## HgB4As4S [I-4]
r2SCAN+rVV10 results
energy of formation: 0.16 eV per atom

## rhombohedral thallium indium selenide [R-3m, #166]
HSE results
calculated band gap: 0.43 eV
experiment: TlInSe2 (I4/mcm): band gap = 1.1 eV

## monoclinic AuPtTi4C3(001) [P21/m, #11]
r²SCAN results
surface energy: 0.91 J/m²

## rhombohedral Co3MnTaSc [R3m, #160]
r²SCAN results
largest atomic moment: 2.74 μB
magnetisation: 0.78 T
size of the spin polarisation at Fermi level: 12 %
lead of parallel spins over the best other order: 53 meV per magnetic atom

## tetragonal CuSbAs2(112) [I-42d, #122]
RPBE results
remark: relaxed again to a volume 8% larger than its try's
adsorption energy of COOH by RPBE: -0.41 eV
adsorption energy of HCOO by RPBE: -0.44 eV
adsorption energy of COOH less that of HCOO by RPBE: 0.03 eV

## HfV2O6 [C2/m]
HSE results
remark: the magnetic order is undecided
largest atomic moment: 0.72 μB
magnetisation: 0.00 T
lead of parallel spins over the best other order: -1 meV per magnetic atom

## rhombohedral IrBi3Si4Te12 [R3, #146]
r2SCAN+rVV10 results
shear modulus: 13 GPa
Young's modulus: 34 GPa

## ilmenite-type MnNiO3
HSE results
net moment: 0.20 μB per atom
experiment: saturation moment per atom = 0.152 μB (0 K)